Calculated properties

Sc2Ag8Zn (space group C2/m) by DFT-r2SCAN → spectral extent of optical hyperbolicity 0.00 eV, average interband dielectric loss factor ε″ over the 800–2500 nm band 34
Zn4Ga4Sn (space group C2/m, #12) by DFT-r2SCAN → reflectivity for light of wavelength 450 nm 84 %, reflectivity for light of wavelength 550 nm 83 %, reflectivity for light of wavelength 633 nm 83 %, reflectivity for light of wavelength 650 nm 83 %
CrNpOSe2 (space group C2/m) by DFT-r2SCAN → nearest-neighbour Cr–O distance 2.01 Å, nearest-neighbour Np–O distance 2.35 Å, nearest-neighbour Cr–Se distance 2.54 Å
Cs3SrMg2H9 (space group P-3m1, #164) by DFT-r2SCAN → zz component of the Sr electric-field-gradient tensor in its principal axis system -0.77 ×10²¹ V/m², Sr quadrupolar asymmetry parameter η_Q 0.00, size of the Sr NMR quadrupolar coupling C_Q 5.69 MHz, highest NQR transition frequency for Sr 0.948 MHz, zz component of the Mg electric-field-gradient tensor in its principal axis system 0.14 ×10²¹ V/m², Mg quadrupolar asymmetry parameter η_Q 0.00